First-principles data

We ran B3LYP-D4/C-PCM on the first intermediate in the aqueous cleavage of the Ge-Ge bond of Ge(OH)3-GeH3 (a cluster model of germanium) by HF2⁻ (3 further explicit waters, etchant at 1 mol/L, associative path; at this point: adduct) and found that its Ge-Ge bond distance (bond to the leaving group) is 2.434 Å, its germanium–fluorine distance in the new bond is 1.957 Å and its ∠(new ligand–central atom–leaving group) is 89 °.

When CH3CH(CH3)C(CH3)CH3 adsorbed on Al-terminated RuAl(100) is calculated with RPBE//rev-vdW-DF2 (remark: the same calculation in rev-vdW-DF2 missed its lab check), the formation energy relative to CH4(g) and H2(g) is 5.07 eV.

When a C atom (bonded to H, 2 C and Hf; one of 5 alike) of intact adsorbed HfCp(NMe2)3 on pristine copper (111) substrate (coverage 0.67 × 10¹⁴ cm⁻²) is calculated with r2SCAN ΔSCF on r2SCAN+rVV10 geometries (remark: its lab check passed, but had no case like this; a charge-transfer final state, so the main line may lie higher), the BE(C 1s) relative to the Fermi edge with single-line experimental calibration is 285.37 eV.

We ran r2SCAN+rVV10 on a free-standing (010) film of 6 cation layers cut from monoclinic (P21/c) Hf0.5Zr0.5O2 (Hf and Zr in alternate planes, at +1.5% biaxial strain, bare) (remark: not checked against measurements) and found that its mean interplanar spacing of cation planes 1 and 2 over both film surfaces, indexed from each surface inwards is 2.366 Å, its mean interplanar spacing of cation planes 2 and 3 over both film surfaces, indexed from each surface inwards is 2.628 Å and its mean interplanar spacing of cation planes 3 and 4 over both film surfaces, indexed from each surface inwards is 2.555 Å.

We ran scalar-relativistic r2SCAN on a neutral Mn atom interacting with a neutral Y atom in vacuum (lowest of the calculated electronic states) and found that its energy of the HOMO with the atoms 2 Å apart is -3.11 eV and its energy of the HOMO with the atoms 2.2 Å apart is -2.85 eV.

When Cl segregated at the Σ3 (111)[1-10] symmetric tilt grain boundary in fcc Ir (one solute per 0.77 nm² of boundary area) is calculated with DFT-PBEsol (remark: only its sign in r2SCAN was checked against measurements), the Rice-Wang change in work of separation per solute atom, solute at its most stable site on either fracture surface (negative if embrittling) is -5.83 eV.

We ran harmonic transition-state theory on rev-vdW-DF2 on the reaction Ta((CH3)3CNH)(NH2)* → Ta((CH3)3CNH)(NH)* + H* on N-terminated ε-TaN(10-11) (remark: this method missed its lab check on barriers) and found that its log10 of the forward rate coefficient in s⁻¹ at 200 °C is 5.3, its log10 of the forward rate coefficient in s⁻¹ at 300 °C is 6.8, its log10 of the forward rate coefficient in s⁻¹ at 400 °C is 7.9 and its log₁₀(k_−1/s⁻¹), reverse step, per site with θ = 1 for each reacting adsorbate, T = 300 °C is -2.8.

We ran r2SCAN-D4//ωB97X-D3(BJ) on electron-impact cracking of FSO3H gas to SO2(OH)⁺ + F + 2e⁻ (parent molecule: fluorosulfonic acid) (remark: not checked against measurements) and found that its thermochemical threshold at 0 K is 14.02 eV.